DFT results

When a single Au adatom on Si(100)-(2×1):Cl (1 Cl per Si dimer atom) is calculated with HSE06//r²SCAN+rVV10 (remark: the same calculation in r2SCAN+rVV10 missed its lab check on barriers; it lies within the top layers, so is no ordinary adatom; may depend on the cell and k-mesh), the activation energy for adatom hopping in the second easiest direction is 0.868 eV.
We ran r2SCAN on the Σ5 (310)[001] symmetric tilt grain boundary in diamond-cubic Ge (remark: not checked against measurements) and found that its W_sep (work of separation) is 2.01 J m⁻².
When a C atom (bonded to 2 H and 2 C; 2.4 Å above the adsorbate-free surface's top heavy atom; one of 3 alike) of intact adsorbed HexSH on monoclinic HfO2(-111) hydroxylated to 2.3 bridged and 2.3 terminal OH groups/nm² (coverage 0.76 per nm²) is calculated with r²SCAN+rVV10, the C-H bond length (min) is 1.09 Å, the maximum C–H bond length is 1.10 Å, the shortest C–C bond length is 1.52 Å and the largest bonded C–C distance is 1.53 Å.
When *C2H2 → *CHC + *H over Ir(111) is calculated with rev-vdW-DF2, the stretched C-H bond length in the TS geometry (bond breaking) is 1.48 Å, the absolute value of the transition-state imaginary frequency, frozen slab is 934 cm-1, the q_Bader(ads) at the TS is -0.36 e and the zero-point vibrational energy correction to the forward reaction barrier is -0.17 eV.
When the reaction WCl5 → WCl4* + Cl* at a full inhibitor layer of acetic acid (bound by AcOH → C2H3O2* + ½ H2; 7.4 per nm²), less one molecule per cell, on bare (110) face of tungsten (1.48 nm² cell, gas at 10 Pa) is calculated with transition-state theory on optB88-vdW//r²SCAN+rVV10 (remark: not checked against measurements; each molecule is taken to wait as the bound ion; the adsorbed precursor is ionized, so this holds only at about one per cell; the inhibitors move aside, over an unknown barrier; the product can fall back, so it assumes a further step that takes 1 s; with estimated vibrations), the log10 of the net rate per site in s⁻¹ at 250 °C, for this reaction in the absence of competing ones is -10.8, the log10 of the net rate per site in s⁻¹ at 400 °C, for this reaction in the absence of competing ones is -11.4 and the log10 of the net rate per site in s⁻¹ at 550 °C, for this reaction in the absence of competing ones is -11.8.
We ran RPBE on rescaled rev-vdW-DF2 geometries on outward H diffusion at NiAl(110) (Al/Ni termination) (1.4 H atoms/nm², from its most stable site up to 2.15 Å deep to that on the surface) (remark: not checked against measurements) and found that its overall energy barrier without zero-point correction is 0.34 eV.
When the breaking of the Nb-O bond in a cluster model of Nb2O5, NbO(OH)2-ONbO(OH)2, by HF with H3O⁺ participation in the aqueous phase (3 further explicit waters, etchant at 1 mol/L, its parts already together, a path on which the metal first binds the new group) is calculated with LC-ωPBE-D3(BJ)/SMD//B3LYP-D4 (remark: this method missed its lab check; includes the metal's uptake of water; the metal may hold too few waters; forms with a further bridge, which can be much lower, were left out), the complexation free energy at 25 °C (reactant complex minus separated reactants) is -32.6 kJ/mol, the Gibbs energy of activation for TS1 measured from the separated reactants (Nb-F formation and H transfer, 25 °C) is -7.8 kJ/mol, the ΔG(INT) relative to isolated reactants (bond unbroken, new metal-bound group other than H₂O, T = 25 °C) is -67.9 kJ/mol, the relative free energy of TS2 at 25 °C (Nb-O cleavage, separated reactants taken as zero) is -36.2 kJ/mol and the Gibbs free energy of the product complex relative to the separated reactants at 25 °C is -54.6 kJ/mol.
When a shorted capacitor of tetragonal (P4mm) PbZr0.5Ti0.5O3 (001) between Pt(001) electrodes (17 cation planes thick, ending in PbO, ordered alloy, fcc Pt strained to fit the film, abrupt single-domain model) is calculated with r²SCAN+rVV10 (remark: not checked against measurements), the P_z(E = 0) of the mid-film structure is 82.0 μC cm⁻², the electric displacement D at the film center is 81.2 μC cm⁻², the relative change in out-of-plane lattice spacing from bulk to film center at the same in-plane lattice is -0.1 % and the mean out-of-plane polar shift between the cation and anion sublattices in the bulk is 0.42 Å.